{"formula": "ZrO2-terminated BaZrO3(001) (cubic perovskite structure) with an Os(0001) overlayer", "xc": "r2SCAN+rVV10 with HSE06 band edges", "Schottky barrier height for electrons [eV]": 2.05}
{"formula": "ScRu on top of β-Ga2O3(001)", "xc": "DFT (r2SCAN)", "interface energy [J/m^2]": -2.61}
{"formula": "Sn-terminated SrSnO3(010) (orthorhombic perovskite structure) with a Ti(0001) overlayer", "xc": "r2SCAN+rVV10", "remark": "the interface didn't stay intact; this method failed its lab check", "work of interfacial separation per unit area [J/m^2]": 5.20, "W_adh (upper limit 2 × metal surface energy) [J/m^2]": 4.81, "angle of contact [degrees]": 0}
{"formula": "cubic CaTe(100)/cubic ScNiSb(110) interface", "xc": "r2SCAN+rVV10 with HSE06 band edges", "VBM of CaTe relative to ScNiSb [eV]": -1.35, "CBM of CaTe relative to ScNiSb [eV]": 0.32}
{"formula": "crystalline ReTa deposited on a-Al2O3, interfacial oxygen 4.5 nm⁻²", "xc": "r2SCAN with HSE06 band edges", "remark": "a learned potential made the glass; doubtful", "Schottky barrier height for holes [eV]": 3.751}
{"formula": "Si1−xGex (x = 0.03125)/Si1−xGex (x = 0.21875) heterojunction grown on Si(110)", "xc": "HSE06+SOC", "CBM of Si0.78125Ge0.21875 relative to Si0.96875Ge0.03125 [eV]": 0.049, "VBM of Si0.96875Ge0.03125 relative to Si0.78125Ge0.21875 [eV]": -0.205, "computed Eg(Si0.96875Ge0.03125) [eV]": 1.095, "computed Eg(Si0.78125Ge0.21875) [eV]": 0.938}
{"formula": "HfN(100)/monolayer PdSe2 contact", "xc": "r2SCAN+rVV10", "remark": "the sheet didn't stay whole", "work of separation without relaxation [J/m^2]": 3.939, "interlayer distance [Å]": 2.624, "WF of the contact [eV]": 2.247, "vacuum level with the sheet relative to that without it [eV]": 2.856}
{"formula": "orthorhombic LaScO3(100) deposited on cubic Ir(100)", "xc": "r2SCAN+rVV10", "remark": "an idealized interface; this method failed its lab check", "frozen-ion A/C of the interface [m²/F]": -0.7, "interface contribution to EOT (frozen ions) [Å]": -0.2}
{"formula": "orthorhombic ZrGe2(010) deposited on zircon-type NbBO4(110)", "xc": "r2SCAN+rVV10", "smallest cross-interface atomic separation [Å]": 1.97, "dipole-induced potential shift at the interface [eV]": -1.99}
{"formula": "Im-3m Nb(110) on Cmcm Ta3N5(001)", "xc": "r2SCAN+rVV10 with HSE06 band edges", "remark": "this method failed a lab check: a barrier's change between two metals on one substrate", "Schottky barrier height for electrons [eV]": 0.02, "Schottky barrier height for holes [eV]": 2.22}
{"formula": "InAs/GaSb heterojunction grown on InP0.875Sb0.125(001)", "xc": "HSE06+SOC", "CBM of GaSb relative to InAs [eV]": 1.034, "VBM of InAs relative to GaSb [eV]": -0.654, "computed Eg(InAs) [eV]": 0.317, "computed Eg(GaSb) [eV]": 0.698, "measured": "the interface of GaSb with InAs: valence band offset = 0.5 eV (GaSb's edge is the higher); the interface of InAs with GaSb: conduction band offset = 0.88 eV (GaSb's edge is the higher, 300 K)"}
{"formula": "hexagonal Pd2Si(0001) deposited on trigonal MgO2H2(0001)", "xc": "r2SCAN+rVV10", "remark": "this method failed a lab check: work of separation", "interface separation energy [J/m^2]": 0.47}